DFT results

Crystal & Symmetry & Theory & Result \\
\hline
C18H15ClN2O2S & P-1, #2 & r2SCAN+rVV10 & N 2p PDOS per atom integrated over occupied states 3.6; barycentre of the filled part of the N 2p band referenced to the valence band edge Ev -3.30 eV; S 3p PDOS per atom integrated over occupied states 1.7; barycentre of the filled part of the S 3p band referenced to the valence band edge Ev -6.92 eV; Cl 3p PDOS per atom integrated over occupied states 5.1; barycentre of the filled part of the Cl 3p band referenced to the valence band edge Ev -3.34 eV \\
HoErO2Se & P2_1/m, #11 & DFT-r2SCAN & Se 4p PDOS per atom integrated over occupied states 4.8; barycentre of the filled part of the Se 4p band referenced to the valence band edge Ev -1.43 eV \\
Tl2CuNiF6 & P4/mmm & r2SCAN+U & Tl 6s PDOS per atom integrated over occupied states 1.9; barycentre of the filled part of the Tl 6s band referenced to the valence band edge Ev -2.02 eV; Tl 6p PDOS per atom integrated over occupied states 0.5; barycentre of the filled part of the Tl 6p band referenced to the valence band edge Ev -3.80 eV; Cu 3d PDOS per atom integrated over occupied states 9.1; barycentre of the filled part of the Cu 3d band referenced to the valence band edge Ev -4.39 eV \\
Sc6Ni5Ge & Immm, #71 & DFT-r2SCAN & Sc 3d PDOS per atom integrated over occupied states 1.9; EF-referenced center of mass of the occupied Sc 3d partial DOS -2.18 eV; Ni 3d PDOS per atom integrated over occupied states 8.9; EF-referenced center of mass of the occupied Ni 3d partial DOS -2.01 eV; Ge 4s PDOS per atom integrated over occupied states 1.4; EF-referenced center of mass of the occupied Ge 4s partial DOS -9.09 eV \\
LaFeIrGe2 & I-4m2, #119 & DFT-r2SCAN & Ir 5d PDOS per atom integrated over occupied states 8.1; EF-referenced center of mass of the occupied Ir 5d partial DOS -3.11 eV; Ge 4s PDOS per atom integrated over occupied states 1.4; EF-referenced center of mass of the occupied Ge 4s partial DOS -9.42 eV; Ge 4p PDOS per atom integrated over occupied states 2.9; EF-referenced center of mass of the occupied Ge 4p partial DOS -3.59 eV \\
YRhAl11 & C2/m, #12 & DFT-r2SCAN & Y 4d PDOS per atom integrated over occupied states 2.2; EF-referenced center of mass of the occupied Y 4d partial DOS -2.64 eV; Rh 4d PDOS per atom integrated over occupied states 8.5; EF-referenced center of mass of the occupied Rh 4d partial DOS -3.69 eV; Al 3p PDOS per atom integrated over occupied states 2.1; EF-referenced center of mass of the occupied Al 3p partial DOS -4.45 eV \\
Sc5Ir4Sn & P4/mmm, #123 & DFT-r2SCAN & Sc 3d PDOS per atom integrated over occupied states 1.9; EF-referenced center of mass of the occupied Sc 3d partial DOS -2.80 eV; Ir 5d PDOS per atom integrated over occupied states 8.1; EF-referenced center of mass of the occupied Ir 5d partial DOS -3.06 eV; Sn 5s PDOS per atom integrated over occupied states 1.5; EF-referenced center of mass of the occupied Sn 5s partial DOS -7.68 eV \\
Y2Pd4Ga3Sn & P-4m2, #115 & DFT-r2SCAN & Ga 4p PDOS per atom integrated over occupied states 2.3; EF-referenced center of mass of the occupied Ga 4p partial DOS -2.99 eV; Sn 5s PDOS per atom integrated over occupied states 1.2; EF-referenced center of mass of the occupied Sn 5s partial DOS -7.99 eV; Sn 5p PDOS per atom integrated over occupied states 2.7; EF-referenced center of mass of the occupied Sn 5p partial DOS -3.49 eV \\
C28H18Cl6 & P-1, #2 & r2SCAN+rVV10 & C 2p PDOS per atom integrated over occupied states 3.1; H 1s PDOS per atom integrated over occupied states 0.7; barycentre of the filled part of the H 1s band referenced to the valence band edge Ev -5.77 eV; Cl 3p PDOS per atom integrated over occupied states 5.1; barycentre of the filled part of the Cl 3p band referenced to the valence band edge Ev -3.21 eV \\
Tl2OsCl4F2 & C2/m & r2SCAN+rVV10 & Tl 6s PDOS per atom integrated over occupied states 1.9; barycentre of the filled part of the Tl 6s band referenced to the valence band edge Ev -3.92 eV; Tl 6p PDOS per atom integrated over occupied states 0.5; barycentre of the filled part of the Tl 6p band referenced to the valence band edge Ev -3.81 eV; Os 5d PDOS per atom integrated over occupied states 5.8; barycentre of the filled part of the Os 5d band referenced to the valence band edge Ev -3.55 eV \\
ordered Hg0.75Cd0.25S & I-42m, #121 & r2SCAN+rVV10 & Hg 5d PDOS per atom integrated over occupied states 10; barycentre of the filled part of the Hg 5d band referenced to the valence band edge Ev -6.38 eV; Cd 4d PDOS per atom integrated over occupied states 10; barycentre of the filled part of the Cd 4d band referenced to the valence band edge Ev -8.00 eV; S 3p PDOS per atom integrated over occupied states 5.1; barycentre of the filled part of the S 3p band referenced to the valence band edge Ev -2.59 eV \\
NaTl3Ce2S6 & C2/m, #12 & r2SCAN+rVV10 & Tl 6s PDOS per atom integrated over occupied states 1.9; barycentre of the filled part of the Tl 6s band referenced to the valence band edge Ev -3.90 eV; Tl 6p PDOS per atom integrated over occupied states 0.9; Ce 5d PDOS per atom integrated over occupied states 2.1; Ce 4f PDOS per atom integrated over occupied states 1.0; barycentre of the filled part of the Ce 4f band referenced to the valence band edge Ev -1.02 eV \\
double perovskite Sr2EuRuO6 & - & DFT-r2SCAN & O 2p PDOS per atom integrated over occupied states 5.0; barycentre of the filled part of the O 2p band referenced to the valence band edge Ev -2.58 eV \\
NiCuZn2 & Cmmm & DFT-r2SCAN & Ni 3d PDOS per atom integrated over occupied states 9.1; EF-referenced center of mass of the occupied Ni 3d partial DOS -1.77 eV; Cu 3d PDOS per atom integrated over occupied states 9.8; EF-referenced center of mass of the occupied Cu 3d partial DOS -3.52 eV; Zn 3d PDOS per atom integrated over occupied states 10; EF-referenced center of mass of the occupied Zn 3d partial DOS -7.65 eV \\
Y2MgZn2 & P4/mbm, #127 & DFT-r2SCAN & Y 4d PDOS per atom integrated over occupied states 2.5; EF-referenced center of mass of the occupied Y 4d partial DOS -1.44 eV; Zn 3d PDOS per atom integrated over occupied states 9.9; EF-referenced center of mass of the occupied Zn 3d partial DOS -7.25 eV \\
CaC2O4N4H6 & P2_1/c, #14 & r2SCAN+rVV10 & H 1s PDOS per atom integrated over occupied states 0.5; barycentre of the filled part of the H 1s band referenced to the valence band edge Ev -6.83 eV \\
BaPd2PtAs2 & I4/mmm, #139 & DFT-r2SCAN & Ba 5p PDOS per atom integrated over occupied states 6.0; EF-referenced center of mass of the occupied Ba 5p partial DOS -13.81 eV; Pd 4d PDOS per atom integrated over occupied states 9.2; EF-referenced center of mass of the occupied Pd 4d partial DOS -3.42 eV; Pt 5d PDOS per atom integrated over occupied states 9.1; EF-referenced center of mass of the occupied Pt 5d partial DOS -3.04 eV \\
CaIrZnAl & Amm2, #38 & DFT-r2SCAN & Ir 5d PDOS per atom integrated over occupied states 8.6; EF-referenced center of mass of the occupied Ir 5d partial DOS -2.62 eV; Zn 3d PDOS per atom integrated over occupied states 10; EF-referenced center of mass of the occupied Zn 3d partial DOS -7.23 eV; Al 3p PDOS per atom integrated over occupied states 2.5; EF-referenced center of mass of the occupied Al 3p partial DOS -3.13 eV \\
LaAu6Ga4 & P-6m2, #187 & DFT-r2SCAN & La 5d PDOS per atom integrated over occupied states 2.2; EF-referenced center of mass of the occupied La 5d partial DOS -2.65 eV; La 4f PDOS per atom integrated over occupied states 0.2; EF-referenced center of mass of the occupied La 4f partial DOS -2.22 eV; Au 5d PDOS per atom integrated over occupied states 9.6; EF-referenced center of mass of the occupied Au 5d partial DOS -5.03 eV \\
CaAgBi & P-62m, #189 & r2SCAN+rVV10 & Ag 4d PDOS per atom integrated over occupied states 9.9; EF-referenced center of mass of the occupied Ag 4d partial DOS -5.32 eV; Bi 6s PDOS per atom integrated over occupied states 1.8; EF-referenced center of mass of the occupied Bi 6s partial DOS -11.62 eV; Bi 6p PDOS per atom integrated over occupied states 4.6; EF-referenced center of mass of the occupied Bi 6p partial DOS -2.90 eV \\
VMoPt6 & C2/m, #12 & DFT-r2SCAN & V 3d PDOS per atom integrated over occupied states 3.7; EF-referenced center of mass of the occupied V 3d partial DOS -1.98 eV; Mo 4d PDOS per atom integrated over occupied states 5.1; EF-referenced center of mass of the occupied Mo 4d partial DOS -3.34 eV; Pt 5d PDOS per atom integrated over occupied states 8.9; EF-referenced center of mass of the occupied Pt 5d partial DOS -3.78 eV \\
Ta4Nb2W3 & P-3m1, #164 & DFT-r2SCAN & Ta 5d PDOS per atom integrated over occupied states 4.0; EF-referenced center of mass of the occupied Ta 5d partial DOS -1.92 eV; Nb 4d PDOS per atom integrated over occupied states 4.4; EF-referenced center of mass of the occupied Nb 4d partial DOS -1.87 eV; W 5d PDOS per atom integrated over occupied states 5.0; EF-referenced center of mass of the occupied W 5d partial DOS -2.06 eV \\
Sr2MgNiSn6 & P-3m1, #164 & DFT-r2SCAN & Ni 3d PDOS per atom integrated over occupied states 9.0; EF-referenced center of mass of the occupied Ni 3d partial DOS -2.27 eV; Sn 5s PDOS per atom integrated over occupied states 1.6; EF-referenced center of mass of the occupied Sn 5s partial DOS -7.42 eV; Sn 5p PDOS per atom integrated over occupied states 3.0; EF-referenced center of mass of the occupied Sn 5p partial DOS -2.91 eV \\
HgGa2Te2S2 & C2, #5 & r2SCAN+rVV10 & Hg 5d PDOS per atom integrated over occupied states 10; barycentre of the filled part of the Hg 5d band referenced to the valence band edge Ev -6.72 eV; Ga 4s PDOS per atom integrated over occupied states 1.1; barycentre of the filled part of the Ga 4s band referenced to the valence band edge Ev -7.42 eV; Ga 4p PDOS per atom integrated over occupied states 1.8; Te 5s PDOS per atom integrated over occupied states 1.7 \\
Rb2Mn2C12O12·2H2O & P2_1/c, #14 & r2SCAN+rVV10 & C 2p PDOS per atom integrated over occupied states 2.1; barycentre of the filled part of the C 2p band referenced to the valence band edge Ev -6.57 eV; O 2p PDOS per atom integrated over occupied states 4.8; barycentre of the filled part of the O 2p band referenced to the valence band edge Ev -4.97 eV \\
Cu6WSiS8 & P6_3mc, #186 & DFT-r2SCAN & Cu 3d PDOS per atom integrated over occupied states 9.7; barycentre of the filled part of the Cu 3d band referenced to the valence band edge Ev -2.21 eV; W 5d PDOS per atom integrated over occupied states 4.9; Si 3p PDOS per atom integrated over occupied states 2.2; S 3p PDOS per atom integrated over occupied states 4.7; barycentre of the filled part of the S 3p band referenced to the valence band edge Ev -4.10 eV \\
Sc3NpS6 & P21/m & DFT-r2SCAN & Sc 3d PDOS per atom integrated over occupied states 1.6; Np 6d PDOS per atom integrated over occupied states 2.0; Np 5f PDOS per atom integrated over occupied states 4.2; barycentre of the filled part of the Np 5f band referenced to the valence band edge Ev -0.58 eV; S 3p PDOS per atom integrated over occupied states 4.7; barycentre of the filled part of the S 3p band referenced to the valence band edge Ev -3.35 eV \\
La4W3N10 & I4/mmm & DFT-r2SCAN & La 5d PDOS per atom integrated over occupied states 1.2; EF-referenced center of mass of the occupied La 5d partial DOS -3.05 eV; La 4f PDOS per atom integrated over occupied states 0.2; EF-referenced center of mass of the occupied La 4f partial DOS -1.78 eV; W 5d PDOS per atom integrated over occupied states 3.3; EF-referenced center of mass of the occupied W 5d partial DOS -4.50 eV \\
ZnFeSiO4 & Cmcm & r2SCAN+U & Zn 3d PDOS per atom integrated over occupied states 9.9; barycentre of the filled part of the Zn 3d band referenced to the valence band edge Ev -6.33 eV; Fe 3d PDOS per atom integrated over occupied states 6.2; barycentre of the filled part of the Fe 3d band referenced to the valence band edge Ev -3.34 eV; Si 3p PDOS per atom integrated over occupied states 0.9; barycentre of the filled part of the Si 3p band referenced to the valence band edge Ev -6.24 eV \\
Fe6ZnGe & P-6m2, #187 & DFT-r2SCAN & Fe 3d PDOS per atom integrated over occupied states 6.8; EF-referenced center of mass of the occupied Fe 3d partial DOS -2.57 eV; Zn 3d PDOS per atom integrated over occupied states 9.9; EF-referenced center of mass of the occupied Zn 3d partial DOS -7.48 eV; Ge 4s PDOS per atom integrated over occupied states 1.5; EF-referenced center of mass of the occupied Ge 4s partial DOS -9.82 eV \\
CuGaMo2O8 & C2/c, #15 & DFT-r2SCAN & Mo 4d PDOS per atom integrated over occupied states 3.4; barycentre of the filled part of the Mo 4d band referenced to the valence band edge Ev -6.07 eV; O 2p PDOS per atom integrated over occupied states 4.8; barycentre of the filled part of the O 2p band referenced to the valence band edge Ev -4.77 eV \\
LaZr2Rh2 & I4/mmm, #139 & DFT-r2SCAN & Rh 4d PDOS per atom integrated over occupied states 8.3; EF-referenced center of mass of the occupied Rh 4d partial DOS -2.89 eV \\